First-principles data

Mn₂PtCu [No. 22]; HISS (remark: not the ground state); volume 15 Å³ per atom